First-principles data

[r2SCAN] Ca2GeTe2F2 (P-4m2): hole mass (harmonic mean over directions) = 0.581 m_e
[r2SCAN+rVV10] CsCdZn3As3 (Pmm2) (remark: doubtful: the gap is so narrow that the bands may be inverted): hole mass (harmonic mean over directions) = 0.272 m_e
[r2SCAN+rVV10] GeSb2S4 (R-3m) (remark: doubtful): hole mass (harmonic mean over directions) = 0.627 m_e
[rVV10] Ga2IClBr4 (P1): hole mass (harmonic mean over directions) = 1.068 m_e, shear modulus (Hill average) = 8.50 GPa, Young's modulus (Hill average) = 22.11 GPa, Poisson's ratio (Hill average) = 0.301
[PBEsol] MgZnZrTiN4 (P2/m) (remark: doubtful): hole mass (harmonic mean over directions) = 0.741 m_e
[TASK] CuGa3P2Te2 (P-4m2): hole mass (harmonic mean over directions) = 0.280 m_e
[r2SCAN] Cd6ZnSe7 (R3m): hole mass (harmonic mean over directions) = 0.257 m_e
[mTASK] Ag2Al2SeS3 (C2) (remark: doubtful): hole mass (harmonic mean over directions) = 1.377 m_e
[TM] Al2AsSb (P3m1): hole mass (harmonic mean over directions) = 0.269 m_e
[r2SCAN+D3(BJ)-ATM] InBiS3 (Pnma) (remark: doubtful): hole mass (harmonic mean over directions) = 0.853 m_e
[TASK] Ba2AuP (R3m) (remark: doubtful): hole mass (harmonic mean over directions) = 4.230 m_e
[MGGAC] SbInS3 (P21/m): hole mass (harmonic mean over directions) = 0.682 m_e
[r2SCAN] CsTlZrF6 (P312) (remark: doubtful): hole mass (harmonic mean over directions) = 6.035 m_e
[HLE17] KCaAt3 (P63/mmc): hole mass (harmonic mean over directions) = 1.166 m_e
[r2SCAN] NaGaSSe (I212121): hole mass (harmonic mean over directions) = 0.599 m_e
[r2SCAN] CdHfN2 (R-3m) (remark: doubtful): hole mass (harmonic mean over directions) = 0.391 m_e
[TPSS] Li2MgPbSe3S (P1): hole mass (harmonic mean over directions) = 0.556 m_e
[AM05] Mg2SiTe4 (I-42m) (remark: doubtful): hole mass (harmonic mean over directions) = 0.671 m_e
[LDA] BaPbSO6 (P312): hole mass (harmonic mean over directions) = 3.920 m_e, shear modulus (Hill average) = 37.59 GPa, Young's modulus (Hill average) = 100.7 GPa, elastic constant C11 = 202.5 GPa, elastic constant C12 = 124.0 GPa
[r2SCAN] HgZn2Te3 (Imm2): hole mass (harmonic mean over directions) = 0.169 m_e
[r2SCAN+D3(BJ)-ATM] MgZnPtO4 (Imma): hole mass (harmonic mean over directions) = 1.713 m_e
[PBEsol] Ag2Li2SrP2 (R-3m) (remark: doubtful: the gap is so narrow that the bands may be inverted): hole mass (harmonic mean over directions) = 0.224 m_e
[r2SCAN] Mg2Si2PSb2As (C2): hole mass (harmonic mean over directions) = 0.241 m_e, highest zone-centre vibration of the computed cell = 425.6 cm⁻¹, energy of mixing from Mg2Si2PAs3 and Mg2Si2PSb3 in the C2 structure = 24.41 meV/atom
[PBEsol] KAlSbH (R3m): hole mass (harmonic mean over directions) = 0.261 m_e, shear modulus (Hill average) = 16.01 GPa, Young's modulus (Hill average) = 40.24 GPa, elastic constant C11 = 65.59 GPa, elastic constant C12 = 23.39 GPa
[PBEsol] AlIn3O6 (R3) (remark: doubtful): hole mass (harmonic mean over directions) = 2.674 m_e
[LDA] Ca2SiTe4 (I-42m): hole mass (harmonic mean over directions) = 0.925 m_e
[PBEsol] K2CdBrCl3 (Cm) (remark: doubtful): hole mass (harmonic mean over directions) = 1.511 m_e
[PBEsol] BaSr2CaSeS3 (Pm): hole mass (harmonic mean over directions) = 0.486 m_e, shear modulus (Hill average) = 31.15 GPa, Young's modulus (Hill average) = 77.52 GPa, highest zone-centre vibration of the computed cell = 243.0 cm⁻¹, energy of mixing from BaSr2CaSe4 and BaSr2CaS4 in the P2/m structure = 11.11 meV/atom, Poisson's ratio (Hill average) = 0.244
[PBEsol] B7NAs6 (I-4m2) (remark: doubtful: the gap is so narrow that the bands may be inverted): hole mass (harmonic mean over directions) = 0.266 m_e
[r2SCAN] CsKLiSb (R3m) (remark: doubtful): hole mass (harmonic mean over directions) = 0.833 m_e
[LDA] Hf2ThO3I6 (Cm): hole mass (harmonic mean over directions) = 0.359 m_e, energy of mixing from ThOI2 and HfOI2 in the R3m structure = 19.43 meV/atom
[LDA] ScTaN2O (Pmc21): hole mass (harmonic mean over directions) = 0.664 m_e